Computed values

| formula | space group | system | method | ΔE_sub [eV] |
|---|---|---|---|---|
| Pt4S3Se3Te2 | P1, triclinic | As(Te) center (site 1 of 2), sublattice concentration 1/4 | HSE06+D3(BJ) | 0.31 |
| MgSiO3 post-perovskite | - | Sc(Mg) center, sublattice concentration 1/6 | HSE06 | 0.41 |